r2SCAN+rVV10 predicts that HNEtMe adsorbed on Ru(0001), with a quarter layer of O in hcp hollows (2×2) (coverage 0.99 per nm², intact) (remark: not checked against measurements) has a ΔE_ads (negative means binding) of -1.66 eV.
r2SCAN+rVV10 gives the band of the Si-O stretch of OH bonded to Hf and Si (mixed with the motion of the slab's own bonds; one mode per cell) at the reacting site after the step Hf-O-H* + HfCl4 → Hf-O-HfCl3* + HCl (earlier: HfCl4 binds at O-H and loses Cl as HCl, then H2O replaces the grafted group's Cl with OH, releasing HCl (three times)) on SiO2(101) (α-cristobalite, 4.9 single silanols/nm²) (cell area 1.6 nm²) (remark: the product may have lower forms) an average length of the bonds undergoing the stretching vibration of 1.686 Å and a Cartesian interatomic force constant along the bond of 17.4 eV/Å².
PBEsol + Boltzmann transport with a constant mean free path gives YRuSi in Pnma (r2SCAN structure, axes b < a < c) (remark: not checked against measurements) an orbital magnetoresistance with the field perpendicular to the current (three-axis average, field × mean free path = 100 T nm) of 1.6 %, an orbital magnetoresistance with the field perpendicular to the current (three-axis average, field × mean free path = 1000 T nm) of 45 %, a relative resistivity change from orbital motion in a longitudinal magnetic field, averaged over three axes at Bℓ = 100 T nm of 0.77 % and a relative resistivity change from orbital motion in a longitudinal magnetic field, averaged over three axes at Bℓ = 1000 T nm of 17 %.
CCSD(T)//PBE0-D3(BJ) gives the gas-phase reaction BiMe2F → BiMe2 + F (remark: not checked against measurements) a bond dissociation enthalpy at 298 K of 414.6 kJ/mol.
HSE06 ΔSCF on r2SCAN+rVV10 geometries gives a C atom (bonded to H and 2 C) of intact adsorbed hexafluoroacetylacetone (enol) on hydroxylated monoclinic ZrO2(-111), with 4.5 bridging OH per nm² (coverage 0.75 per nm²) (remark: not checked against measurements; at best metastable, as a reacted form is lower; a bond of the surface opens) a C 1s core-electron binding energy shift (ΔCEBE) relative to C bonded to H and 2 C in the free Hhfac molecule of -2.10 eV.
r²SCAN predicts that an In atom (bonded to 5 O and 1 H; to 6 O without the defect; 2.20 Å from the defect) at an O vacancy holding one H (charge +1; as H on metal; the missing O was bonded to 3 In; nearest metals In at 2.1 Å, In at 2.3 Å, In at 3.1 Å, In at 3.7 Å and In at 3.9 Å) in amorphous In2O3 (remark: not checked against measurements; a learned potential made the glass; includes a lasting rearrangement of the glass; without the cell's charged background, about 0.2 eV higher per unit of positive charge; with the core hole its sign may differ) has an initial-state In 1s binding energy relative to the average for indium in the defect-free film of 0.34 eV and an initial-state chemical shift of the In 1s XPS binding energy from the same atom's defect-free value of 0.30 eV.
r2SCAN molecular dynamics gives the recoil ejection of F from the surface of initially bare W(110), then modified (added F: 7.1 per nm²) (kick along the outward normal to the F atom, which has 2 F-W bonds to the surface and is outermost, 0.85 nm² cell at 0 K, one trajectory after a recoil of 5.525 eV) an E_kin,⊥ of the F atom at 7.43 fs of 4.48 eV, an E_kin,⊥ of the F atom at 16.1 fs of 3.01 eV, an E_kin,⊥ of the F atom at 24.9 fs of 2.05 eV, an E_kin,⊥ of the F atom at 37.89 fs of 1.34 eV, an E_kin,⊥ of the F atom at 53.38 fs of 1.04 eV and an E_kin,⊥ of the F atom at 67.61 fs of 0.90 eV.
r²SCAN gives 2D NbOBr2 (monolayer, NbOI2 prototype) (at +2% biaxial strain, in a form with the cell's two metals shifted opposite ways, on the polar form's lattice) (remark: not checked against measurements) an energy referenced to the polar configuration of 15.04 meV per 8-atom cell.